{"compound": "Y2Sc3InN6", "space_group": "#6", "system": "neutral missing Sc atom (site 1 of 3), periodic cell with 24 atoms", "method": "r²SCAN", "remark": "doubtful: the moment doesn't fit the electron count, so bands are partly filled on this k-mesh", "total magnetic moment per cell [μB]": 2.495, "largest atomic spin magnetic moment [μB]": 0.445}
{"compound": "La2W2O9", "space_group": "P-1", "system": "Cd substituting for W (6-fold site), 1 in 4", "method": "r2SCAN+D3(BJ)", "total magnetic moment per cell [μB]": 4, "largest atomic spin magnetic moment [μB]": 0.888}
{"compound": "alpha-cadmium diphosphide", "system": "Fe-for-Cd substitution, 12.5% Fe doping", "method": "r2SCAN+rVV10", "total magnetic moment per cell [μB]": 4, "largest atomic spin magnetic moment [μB]": 3.270}
{"compound": "NaCl-type strontium oxide", "system": "Rb-for-Sr substitution, 1 out of 16", "method": "vdW-DF-cx", "total magnetic moment per cell [μB]": 0.996, "largest atomic spin magnetic moment [μB]": 0.138}
{"compound": "Sc2ZnO4", "space_group": "#227", "system": "In-for-Zn substitution, 1 out of 4", "method": "HSE06", "remark": "doubtful", "total magnetic moment per cell [μB]": 0.500, "largest atomic spin magnetic moment [μB]": 0.102}
{"compound": "TiMnTe4", "space_group": "#164", "system": "Sn-for-Ti substitution, 1 out of 4", "method": "r²SCAN", "remark": "doubtful", "total magnetic moment per cell [μB]": 11.99}
{"compound": "Mg2Cd3S4Se", "space_group": "#44", "system": "P-for-S substitution (site 2 of 4), 1 out of 20", "method": "OFR2", "total magnetic moment per cell [μB]": 1, "largest atomic spin magnetic moment [μB]": 0.253}
{"compound": "titanium dioxide-II", "space_group": "#60", "system": "As-for-O substitution, 1 out of 32", "method": "LDA", "total magnetic moment per cell [μB]": 1, "largest atomic spin magnetic moment [μB]": 0.397}